Simulation summary

| formula | symmetry | system | method | remark | result |
|---|---|---|---|---|---|
| InGaZnO4 | P2/m | Al on Zn's site next to interstitial O, Ga and Zn ordered in rows, charge -1, on the O site with 2 Ga at 1.89 to 1.90 Å and 2 Zn at 1.99 to 2.34 Å, atom: O with 1 Al at 1.76 Å, 1 Ga at 1.79 Å and 1 Zn at 2.04 Å, part of the defect | DFT (r2SCAN) | - | QTAIM atomic charge of O in the ground state -1.40 e |
| gaseous thionyl chloride (SOCl2) | - | O atom (bonded to S), isolated molecule | r²SCAN on r²SCAN+rVV10 geometries | - | atoms-in-molecules (AIM) charge on O in the ground state -1.18 e; Bader charge of O with the core hole (hole charge included) -0.69 e |
| Au | Fm-3m, cubic | interstitial oxygen atom (O_i), most stable site, O next to 4 Au | DFT (r2SCAN) | - | net Bader charge of oxygen -0.86 e; O Bader volume 9.5 Å³ |
| Mo(110) (clean surface) | - | O atom (in C5O5W; bonded to C, and to Mo of the surface) of the adsorbed product of the step W(CO)6 → W(CO)5* + CO*, coverage 0.89 per nm² | r²SCAN on r²SCAN+rVV10 geometries | the product may have lower forms | atoms-in-molecules (AIM) charge on O in the ground state -1.14 e; Bader charge of O with the core hole (hole charge included) -0.76 e; number of electrons gained by the adsorbate on core-hole formation from Bader analysis, which overestimates the charge transfer 0.87 |
| (101) surface of α-cristobalite SiO2 with a single-silanol density of 4.9 nm⁻² | - | O atom (in Cl2H2MoNO; bonded to Mo) of the adsorbed product of the step O-MoOCl3* + NH3 → O-MoOCl2(NH2)* + HCl (earlier: MoOCl4 binds at O-H and loses Cl as HCl), coverage 0.61 per nm² | r²SCAN on r²SCAN+rVV10 geometries | the product may have lower forms | atoms-in-molecules (AIM) charge on O in the ground state -0.69 e; Bader charge of O with the core hole (hole charge included) -0.46 e; number of electrons gained by the adsorbate on core-hole formation from Bader analysis, which overestimates the charge transfer 0.25 |
| AlRh | Pm-3m, cubic | oxygen trapped by the rhodium vacancy, O next to 4 Al and 1 Rh | DFT (r2SCAN) | - | net Bader charge of oxygen -1.66 e; O Bader volume 11.5 Å³ |
| MgO | Fm-3m, cubic | gallium-on-magnesium substitution (Ga_Mg), charge +1, atom: O with 1 Ga at 2.03 Å and 5 Mg at 2.12 to 2.20 Å, 2.0 Å from the defect | DFT (r2SCAN) | - | QTAIM atomic charge of O in the ground state -1.59 e; change in O Bader charge relative to the perfect crystal 0.08 e |
| α-Ge | - | sulfur–oxygen defect pair (S_Ge–O_i), at the measured lattice, charge +2, atom: O with 2 Ge at 1.76 to 1.81 Å, part of the defect | DFT (r2SCAN) | - | QTAIM atomic charge of O in the ground state -1.21 e |